DFT results

radium selenide (Fm-3m), constrained to the RaTe lattice by HISS+SOC → calculated E_g 2.75 eV
Sn2Ge3SeTe4 (R3m) by r²SCAN (remark: doubtful: it includes the strain energy of another functional's geometry) → formation energy from the elements -0.15 eV per atom
Be2Au (Fd-3m) by LDA → formation energy from the elements -0.17 eV per atom
BaRuCoAs2 (I-4m2) by PBEsol+DMFT → long-time d-shell moment in the paramagnet (maximum over sites) 0.075 μ_B, largest instantaneous d-electron local moment 1.474 μ_B, mass enhancement factor 1.169
silicon monophosphide (R-3m), under 4.5 GPa pressure by PBEsol+D3(BJ) → frequency of the lowest Γ-point optical mode (negative values denote imaginary frequencies) 97.52 cm-1
Sr2Ca2Mg2As3P (Cm) by GGA-PBEsol (remark: doubtful) → ε_s 17.6
AlBP2 (P3m1) by r²SCAN → frequency of the lowest Γ-point optical mode (negative values denote imaginary frequencies) 138.5 cm-1, lattice thermal conductivity at 300 K, averaged over x, y and z 57.93 W m⁻¹ K⁻¹, κ_ph(300 K) perpendicular to the c axis 58.87 W m⁻¹ K⁻¹, κ_L along the c axis at 300 K 56.05 W m⁻¹ K⁻¹, average lattice thermal conductivity of the isotopically pure crystal at 300 K 58.74 W m⁻¹ K⁻¹
CdZn3Te4 (P-43m) by HSE → calculated direct band gap 1.911 eV